First-principles data

Compound & Symmetry & Theory & Formation energy [eV per atom] \\
\hline
tetragonal Zr$_3$Pd$_5$In & P4/nmm & r2SCAN & -0.70 \\
triclinic Ca$_2$SnGe$_3$O$_9$ & P$\bar{1}$ & r2SCAN & -2.23 \\
orthorhombic Si$_3$C$_2$ & Pnna & r2SCAN & -0.08 \\
rhombohedral KY$_4$Th$_3$As$_6$Te$_2$ & R$\bar{3}$m & r2SCAN & -1.68 \\
Cs3Al12O5N9 & P-42m & r2SCAN+rVV10 & -1.89 \\
orthorhombic Ta$_2$W$_2$Co$_2$PbSn & Pmm2 & r2SCAN & 0.19 \\
PaTaO4F2 & Pnma & r2SCAN+rVV10 & -3.56 \\
trigonal Ta$_3$Pt$_3$WSe$_6$S$_8$ & P$\bar{3}$ & r2SCAN & -0.76 \\
rhombohedral CsSc$_3$S$_4$ & R$\bar{3}$m & r2SCAN+rVV10 & -2.08 \\
cubic FeNi$_{24}$Ga$_4$Ge$_3$ & Pm$\bar{3}$m & r2SCAN & -0.24 \\
InSn2Bi & Pmmn & r2SCAN+rVV10 & 0.05 \\
tetragonal MnCoSi$_4$ & P4/mmm & r2SCAN & -0.25 \\
hexagonal ordered GaTe$_{0.25}$S$_{0.75}$ & P6$_3$/mmc & HSE06 & -0.66 \\
rhombohedral Ba$_4$ScHfTa$_2$O$_{12}$ & R$\bar{3}$m & r2SCAN & -3.44 \\
W7Te12S14 & P3 & r2SCAN & -0.54 \\
orthorhombic CaPtSiO$_5$ & Pbam & r2SCAN & -2.18 \\
Cs2Mg19Te20 & P-4m2 & r2SCAN+rVV10 & -1.04 \\
cubic MgZrNi$_4$ & F$\bar{4}$3m & r2SCAN & -0.38 \\
monoclinic gadolinium titanium tantalate & P2$_1$/c & r2SCAN & -3.46 \\
hexagonal Ta$_3$V$_2$Si$_3$C & P6$_3$/mcm & r2SCAN & -0.70 \\
Ta3In2C2 & P-3m1 & r2SCAN & -0.47 \\
cubic NaPd$_6$Au & Fm$\bar{3}$m & r2SCAN & -0.08 \\
orthorhombic ordered Ga$_{0.5}$Al$_{0.5}$As & Pmc2$_1$ & r2SCAN & -0.53 \\
Ca2PaN3 & C2/c & r2SCAN & -1.68 \\